First-principles data

Compound & Space group & Theory & Formation energy [eV per atom] \\
\hline
CaMnS$_{2}$O$_{8}$ & C2/m & SCAN+rVV10 & -2.17 \\